compound  space group  case  theory  mean transverse strain [%]
SnCdMgGeO6  R3  uniaxial strain ε = -1% along [1-100]  DFT (PBEsol)  0.318